Crystal & System & Functional & Remark & Adsorption energy of the intact molecule, negative when bound [eV] \\
\hline
bare W(110) & MoO2Cl2 adsorbed on a full inhibitor layer of acetylacetone (enol) (bound by Hacac → C5H7O2* + ½ H2; 2.7 per nm²), 1.48 nm² cell & rev-vdW-DF2//r2SCAN+rVV10 & not checked against measurements; it binds more strongly between the inhibitors & -0.52 \\
amorphous Al₂O₃ with 7.2 OH per 100 Å² of surface & WOCl4 adsorbed, 1.11 nm² supercell & rev-vdW-DF2//r2SCAN+rVV10 & not checked against measurements; includes a surface proton's move; one patch of a glass that a learned potential made; the slab has a lower form & -1.46 \\
Cu(111) (clean surface) & RuO4 adsorbed on a full inhibitor layer of benzotriazole (bound by benzotriazole → C6H4N3* + ½ H2; 4.7 per nm²), 1.48 nm² supercell & r2SCAN+rVV10 & not checked against measurements; it binds more strongly between the inhibitors; the adsorbed precursor is ionized, so this holds only at about one per cell & -0.75 \\
bare Mo(110) & MoOCl4 adsorbed on a full inhibitor layer of butylphosphonic acid (bound by BuPO3H2 → PC4H10O3* + ½ H2; 5.9 per nm²), 1.54 nm² cell & optB88-vdW//r2SCAN+rVV10 & not checked against measurements; the adsorbed precursor is ionized, so this holds only at about one per cell & -1.84 \\
amorphous RuO₂ film on Ru(0001) bearing 3.8 OH/nm² (model of the native oxide on Ru) & butanethiol adsorbed, 1.57 nm² supercell & RPBE//r2SCAN+rVV10 & not checked against measurements; its electronic state is in doubt; one patch of a glass that a learned potential made & 0.05 \\
a-Si₃N₄ slab terminated by NH₂ (4.3 nm⁻²) and NH (4.3 nm⁻²) & octylphosphonic acid adsorbed, 2.33 nm² supercell & ωB97M-V//r2SCAN+rVV10 & not checked against measurements; one patch of a glass that a learned potential made; the slab has a lower form & -1.81 \\
methylated a-SiO₂ representing SiOCH, with surface densities of 2.8 nm⁻² for Si-CH₃ and 1.4 nm⁻² for OH & (dimethylamino)dimethyl(3,3,3-trifluoropropyl)silane adsorbed, 1.45 nm² supercell & rev-vdW-DF2//r2SCAN+rVV10 & not checked against measurements; one patch of a glass that a learned potential made; the slab may have a lower form & -0.88 \\
a-WO₃ with 4.1 OH/nm² (W native oxide model) & tricarbonyl(trimethylenemethane)ruthenium adsorbed on a full inhibitor layer of butylphosphonic acid (bound by BuPO3H2 + OH* → PC4H10O3* + H2O; 1.4 per nm²), 1.46 nm² supercell & rev-vdW-DF2//r2SCAN+rVV10 & not checked against measurements; one patch of a glass that a learned potential made & -0.63 \\
amorphous HfO₂ with 6.7 OH per 100 Å² of surface & MoO2Cl2 adsorbed on a full inhibitor layer of aniline (bound by aniline + OH* → C6H6N* + H2O; 4.2 per nm²), less one molecule per cell,, 1.19 nm² supercell & rev-vdW-DF2//r2SCAN+rVV10 & not checked against measurements; includes a rearrangement of the surface; one patch of a glass that a learned potential made; the adsorbed precursor has a lower state, perhaps behind a barrier & -0.87 \\
Ru(0001) (clean surface) & H2 adsorbed, 1.01 nm² supercell & rev-vdW-DF2//r2SCAN+rVV10 & this method missed its lab check on desorption; the adsorbed molecule has a nearly broken bond & -0.51 \\
amorphous TiO₂ with 4.1 OH per 100 Å² of surface & HfCl4 adsorbed on a full inhibitor layer of pyridine (bound by pyridine + H* → C5H6N*; 1.4 per nm²), 1.46 nm² supercell & HSE06-D3(BJ)//r2SCAN+rVV10 & not checked against measurements; includes a rearrangement of the surface; one patch of a glass that a learned potential made; the reference layer relaxed to a lower form & -1.74 \\
hydroxylated (1̄11) surface of monoclinic ZrO₂, with 4.5 bridging OH groups per nm² & MoCl5 adsorbed on a full inhibitor layer of trimethoxy(propyl)silane (bound by Si(nPr)(OMe)3 + H* → SiC5H13O2* + CH4O; 2.3 per nm²), 1.33 nm² supercell & HSE06-D3(BJ)//r2SCAN+rVV10 & not checked against measurements; includes a rearrangement of the surface & -0.66 \\